Simulation summary

GeSi<sub>2</sub>N<sub>4</sub> (Pm, no. 6), (001) plane strained biaxially by +3%, remaining dimensions unchanged
functional: PBE
electron effective mass: 0.36 m0

Zr<sub>3</sub>TiO<sub>8</sub> (Amm2, no. 38)
functional: PBEsol
remark: doubtful
electron effective mass: 1.26 m0